Simulation summary

According to r2SCAN+rVV10, the band of the Al-C stretch of CH3 bonded to Al (mixed with the antisymmetric Al-O stretch of O bonded to two Al and C; one mode per cell) at the reacting site after the step O-SiMe3* + [AlMe2(OiPr)]2 → O-Al2Me3(OiPr)2* + SiMe4 (earlier: SiMe3(NMe2) binds at O-H and loses NMe2 as HNMe2) on hydroxylated α-cristobalite SiO₂(101) (single silanols, 4.9 OH/nm²) (slab model with a cell area of 1.6 nm²) (remark: the product may have lower forms; less sure, as it couples to atoms that were held) has a participation of the named motion in the band of 33 %.